Within PBEsol, Al5As2Sb3 in I-4m2 (+2% biaxial strain in the (001) plane) is found to have a theoretical band gap of 0.63 eV.
Within optB88-vdW, AsSb3STe5 in #160 (remark: doubtful: the gap is so narrow that the bands may be inverted) is found to have a directionally averaged hole effective mass (harmonic mean) of 0.130 m_0.
TiSnS4 in I-4 was studied in PET-MAD-S 1.6+D3(BJ) (machine-learned potential) (remark: without LO-TO splitting), where its highest-frequency Γ mode without LO–TO splitting equals 416 cm^-1.
Ta2CaBa2O8 in #166 was studied in r2SCAN, where its ε∞ (isotropic average) equals 3.452, its long-wavelength refractive index n∞ averaged over polarisation directions equals 1.858 and its signed birefringence (nε − nω) equals 0.057.
Within PBEsol, MgZnCdSSe2 in Cc is found to have a formation energy from the elements of -0.87 eV per atom.
SiGe4C in #156 (at 6 GPa) was studied in GFN1-xTB (tight binding), where its softest optical mode frequency at q = 0 (negative if unstable) equals 35.26 cm^-1.
Within HSE06, CuCo3W2 in #166 is found to have a theoretical band gap of 0.00 eV.
Within PET-OMAD-S (machine-learned potential), Ga5NP3As in #44 is found to have a softest optical mode frequency at q = 0 (negative if unstable) of 63.83 cm^-1, a mean κ_lat (T = 300 K) of 17.20 W/m·K and an isotropic average of the lattice thermal conductivity tensor at 300 K in the absence of isotopic disorder of 17.54 W/m·K.
Nb2PbO6 in #12 was studied in r2SCAN, where its ε∞ (isotropic average) equals 4.783 and its long-wavelength refractive index n∞ averaged over polarisation directions equals 2.187. Experimentally, Nb2PbO6 (phase not stated) has a refractive index of 2.43 (at 671 nm, middle principal value).
Within vdW-DF2, AlInCuLiTeS3 in #1 is found to have a formation energy from the elements of -0.94 eV per atom.
Within HSE06, zinc-blende CuI (at 1 GPa) is found to have a theoretical band gap of 2.78 eV. In the lab, CuI (γ, F-43m) at ambient pressure shows a band gap of 3.1 eV (direct).
Within PET-OMat-S (machine-learned potential), Rh3TiHf2 in #123 is found to have an average volume per atom of 16.6 Å3/atom.
Within TM, Sn5SSe3Te in #160 (remark: doubtful: it includes the strain energy of another functional's geometry) is found to have a formation energy from the elements of -0.42 eV per atom.
Within r2SCAN, Ga3In2N3Sb2 in #160 (remark: doubtful) is found to have an average DOS within approximately ±0.2 eV of the Fermi level of 0.154 states/eV per atom.
Within r2SCAN, MgO in #136 (-0.5% uniaxial strain along [110]) is found to have an average Poisson strain of 0.114 %.
Within LDA, Sb2O3 in #14 is found to have a theoretical band gap of 2.09 eV. Measurements on Sb2O3 (phase not stated) find a band gap of 4.2 eV.